r²SCAN+rVV10 predicts that the ligand transfer O* + COCl2 → O-COCl* + Cl*, which hands Cl to a top Mo atom (originally bonded to 6 O) on α-MoO3 (010), clean surface (1.29 nm² surface cell) (remark: the slab may be too thin) has a Cl-Mo distance at the transition state (a bond that the reaction forms) of 2.81 Å, a C-O distance at the transition state (a bond that the reaction forms) of 1.73 Å, a C-Cl distance at the transition state (a bond that the reaction breaks) of 2.15 Å and a lower bound on the transition state's imaginary frequency of 393 cm-1.